[DFT-r2SCAN] yttrium molybdenum boride (YMoB4) (P6/mmm): density ρ = 6.266 g/cm^3, mean nearest-neighbour (NN) spacing = 2.051 Å, cell length a = 3.126 Å, lattice parameter c = 7.143 Å, mean distance between the molybdenum site and the 12 closest atoms = 2.417 Å